crystal & space group & case & functional & r2SCAN superconducting transition temperature at a doping of 0.05 holes per atom [K] & superconducting critical temperature Tc at a hole doping of 0.05 per atom (anisotropic theory, r2SCAN) [K] & r2SCAN electron-phonon coupling constant λ at a doping of 0.05 holes per atom & Allen–Dynes log-average phonon frequency (0.05 holes/atom, r2SCAN) [meV] & experimental value \\
\hline
Ba4AgHgGeSb & R3m & carriers: holes, per-atom: 0.05 & r2SCAN & 0.0 & 0.0 & 0.29 & 7.6 & - \\
Li2PbSnTe3 & R-3m & carriers: holes, per-atom: 0.05 & r2SCAN & 12.6 & 12.6 & 1.87 & 6.8 & - \\
silicon carbide & P-3m1 & carriers: holes, per-atom: 0.05 & r2SCAN & 1.4 & 1.5 & 0.36 & 57.7 & SiC (phase not stated): superconducting temperature 1.4 K (B-doped) \\
As1 Pt1 Sb1 & P2_13 & carriers: holes, per-atom: 0.05 & r2SCAN & 0.0 & 0.0 & 0.31 & 16.5 & - \\